{"formula": "monoclinic CaRu2S5O", "sg": "Cm", "case": "under uniaxial strain of -1% in the [100] direction", "xc": "DFT-PBEsol", "mean atomic volume [Å³ per atom]": 16.0}
{"formula": "urea phase IV (CH4N2O)", "case": "P = 0.5 GPa", "xc": "r2SCAN+D3(BJ)", "mean atomic volume [Å³ per atom]": 7.6}
{"formula": "orthorhombic SrRu2GeAs", "sg": "Fmm2", "case": "ordered, space group Fmm2", "xc": "PET-OMAD-S (machine-learned potential)", "mean atomic volume [Å³ per atom]": 18.7}
{"formula": "tetragonal AuGaTe2", "sg": "I-42d", "xc": "TM", "mean atomic volume [Å³ per atom]": 29.4}